CAM-B3LYP gives K6OS2 (P-3m1) an onset energy of strong light absorption (abs. coeff. 10/μm) of 6.628 eV, an optical reflectance for 589 nm light of 6.021 %, a n(589 nm) of 1.650, an extinction coefficient κ (λ = 589 nm) of 0.000, a n(193 nm) of 2.005 and an extinction coefficient κ (λ = 193 nm) of 0.096.

r²SCAN+D3(BJ) gives HfMoTa2O8 (P2/m) (2 + 2 superlattice) a mean bond length at the Hf site for 6-fold coordination of 2.084 Å and a mean bond length at the Mo site for 6-fold coordination of 2.119 Å.

r2SCAN meta-GGA gives Ag2AlFeS4 (I-4) a magnetization M of 0.6 μB/atom.

MS0 predicts that ordered TiCoNiGa0.5Al0.5 (P-4m2) has a computed band gap of 0.0 eV.

DFT-LDA predicts that ordered Na2Si0.5Ge0.5O3 (Cm) ((1,1) superlattice) has a transverse wave speed c_T in a polycrystalline solid of 3.206 km/s and a Debye temperature from elastic wave velocities of 456.3 K.

PET-OMAD-S (machine-learned potential) predicts that Ir3Rh3Sn2 (R-3m) ((1,1) superlattice) has an E_form of -0.1 eV/atom.

EAM (force field) gives Pt4NiCu3 (P4/mmm) a volume per atom of 13 Å³/atom.

r2SCAN meta-GGA predicts that RuSiTe4 (P21/c) ((1,1) superlattice) has a volume per atom of 25 Å³/atom.

DFT (PBEsol) gives HfRuGe (P-6m2) a mean density of states in a window of roughly ±0.4 eV centred on E_F of 0.666 states/eV per atom.

HSE06 hybrid DFT gives V3Mo3Sn2 (R-3) ((2,2) superlattice) a mean density of states in a window of roughly ±0.4 eV centred on E_F of 0.399 states/eV per atom.

vdW-DF3-opt1 predicts that TiIr (P4/mmm) has a mean density of states in a window of roughly ±0.4 eV centred on E_F of 0.954 states/eV per atom.

r2SCAN meta-GGA predicts that MoCrNi (Imma) has a theoretical density of 9.244 g/cc, an average nearest-neighbour interatomic distance of 2.459 Å, a unit-cell edge length a of 4.560 Å, a lattice parameter b of 4.766 Å, a unit cell dimension c of 6.832 Å and a mean bond length at the Mo site for 16-fold coordination of 2.798 Å.